Simulation summary

According to r²SCAN+D4, SiAsCl [Pnnm] has a minimum splitting between the top two valence bands near the VBM of 0.00 eV, a minimum eigenvalue of the hole effective-mass tensor of 0.16 m₀, an effective hole mass mh* along the direction of largest mass of 16.39 m₀, a splitting between the top two valence bands at the VBM of 0.04 eV and a hole effective mass averaged in the layer plane of 0.28 m₀.